Simulation summary

crystal; system; functional; computed gap between filled and empty levels [eV]
hexagonal WSi2; Zr_W defect, doped with 16.7% zirconium; DFT (LDA); 0.000